Crystal, Symmetry, Method, Result
Cs3B6H12S4Br, "P6_3mc, No. 186", r²SCAN, mean on-site force constant Φ_ii of Cs 22 N/m; mean on-site force constant Φ_ii of B 415 N/m; mean on-site force constant Φ_ii of H 147 N/m; mean on-site force constant Φ_ii of S 282 N/m; mean on-site force constant Φ_ii of Br 25 N/m
3R-NbSe2, -, r2SCAN+rVV10, mean on-site force constant Φ_ii of Nb 243 N/m; mean on-site force constant Φ_ii of Se 144 N/m
Tl2PbCu(NO2)6, "Fmmm, No. 69", r²SCAN, mean on-site force constant Φ_ii of Tl 16 N/m; mean on-site force constant Φ_ii of Pb 79 N/m; mean on-site force constant Φ_ii of Cu 137 N/m; mean on-site force constant Φ_ii of N 645 N/m; mean on-site force constant Φ_ii of O 346 N/m
SrMgGe2O6, "C2/c, No. 15", r²SCAN, mean on-site force constant Φ_ii of Sr 129 N/m; mean on-site force constant Φ_ii of Mg 154 N/m; mean on-site force constant Φ_ii of Ge 583 N/m; mean on-site force constant Φ_ii of O 257 N/m
ZnCr5S8, "I-4m2, No. 119", r²SCAN, mean on-site force constant Φ_ii of Zn 99 N/m; mean on-site force constant Φ_ii of Cr 180 N/m; mean on-site force constant Φ_ii of S 151 N/m
BaGaTeO6, "P-31c, No. 163", r²SCAN, mean on-site force constant Φ_ii of Ba 71 N/m; mean on-site force constant Φ_ii of Ga 183 N/m; mean on-site force constant Φ_ii of Te 503 N/m; mean on-site force constant Φ_ii of O 193 N/m
ThWO4(TeO3), "P2_1/c, No. 14", r²SCAN, mean on-site force constant Φ_ii of Th 244 N/m; mean on-site force constant Φ_ii of W 815 N/m; mean on-site force constant Φ_ii of Te 427 N/m; mean on-site force constant Φ_ii of O 236 N/m
CuAu-ordered InGaSb2, -, r2SCAN+rVV10, mean on-site force constant Φ_ii of In 121 N/m; mean on-site force constant Φ_ii of Ga 114 N/m; mean on-site force constant Φ_ii of Sb 140 N/m
LuNb6Cl18, R-3, r2SCAN+rVV10, mean on-site force constant Φ_ii of Lu 149 N/m; mean on-site force constant Φ_ii of Nb 288 N/m; mean on-site force constant Φ_ii of Cl 104 N/m
thortveitite (Sc2Si2O7), "C2/m, No. 12", r²SCAN, mean on-site force constant Φ_ii of Sc 259 N/m; mean on-site force constant Φ_ii of Si 722 N/m; mean on-site force constant Φ_ii of O 317 N/m
MgMnSbO6, "P-31c, No. 163", r2SCAN+U, mean on-site force constant Φ_ii of Mg 101 N/m; mean on-site force constant Φ_ii of Mn 347 N/m; mean on-site force constant Φ_ii of Sb 397 N/m; mean on-site force constant Φ_ii of O 213 N/m
Ti3O3N2, Cmcm, r²SCAN, mean on-site force constant Φ_ii of Ti 302 N/m; mean on-site force constant Φ_ii of O 206 N/m; mean on-site force constant Φ_ii of N 278 N/m
LaDy3S6, P21/m, r²SCAN, mean on-site force constant Φ_ii of La 113 N/m; mean on-site force constant Φ_ii of Dy 136 N/m; mean on-site force constant Φ_ii of S 107 N/m
Sc4BCl6, "Pbam, No. 55", r²SCAN, mean on-site force constant Φ_ii of Sc 149 N/m; mean on-site force constant Φ_ii of B 165 N/m; mean on-site force constant Φ_ii of Cl 78 N/m
Ti7TaC8, Fm-3m, r²SCAN, mean on-site force constant Φ_ii of Ti 274 N/m; mean on-site force constant Φ_ii of Ta 347 N/m; mean on-site force constant Φ_ii of C 257 N/m
LiGaAs2O7, "C2, No. 5", r²SCAN, mean on-site force constant Φ_ii of Li 44 N/m; mean on-site force constant Φ_ii of Ga 270 N/m; mean on-site force constant Φ_ii of As 781 N/m; mean on-site force constant Φ_ii of O 292 N/m